Calculated properties

DFT-r2SCAN gives Zn₅Mn₂ (C2/c) an elongation of the equilibrium crystal shape of 1.01, an equilibrium morphology flatness of 1.04, a weighted surface energy of the Wulff shape of 1.107 J/m2, a 5 nm particle formation energy of 0.065 eV per atom and an equilibrium crystal shape (ECS) sphericity Ψ of 0.93. r2SCAN+rVV10 predicts that AgIn2AsSe2 (I-4m2) has an elongation of the equilibrium crystal shape of 1, an equilibrium morphology flatness of 1.77, a largest {hkl} Wulff area fraction of 36 %, a weighted surface energy of the Wulff shape of 0.48 J/m2, a 5 nm particle formation energy of -0.329 eV per atom and an equilibrium crystal shape (ECS) sphericity Ψ of 0.875. r2SCAN+rVV10 gives LaB2O4Cl (P-1) an elongation of the equilibrium crystal shape of 1.25, an equilibrium morphology flatness of 1.659, a largest {hkl} Wulff area fraction of 46 %, a weighted surface energy of the Wulff shape of 0.64 J/m2, a 5 nm particle formation energy of -2.926 eV per atom and an equilibrium crystal shape (ECS) sphericity Ψ of 0.83. r2SCAN+rVV10 gives Y₇LaO₁₂ (C2/c) an elongation of the equilibrium crystal shape of 1, an equilibrium morphology flatness of 1, a largest {hkl} Wulff area fraction of 48 %, a weighted surface energy of the Wulff shape of 1.17 J/m2, a 5 nm particle formation energy of -3.728 eV per atom and an equilibrium crystal shape (ECS) sphericity Ψ of 0.852. DFT-r2SCAN gives BiGa₂Sm₅ (I4/mcm) an elongation of the equilibrium crystal shape of 1, an equilibrium morphology flatness of 1.258, a largest {hkl} Wulff area fraction of 18 %, a weighted surface energy of the Wulff shape of 0.95 J/m2, a 5 nm particle formation energy of -0.487 eV per atom and an equilibrium crystal shape (ECS) sphericity Ψ of 0.96.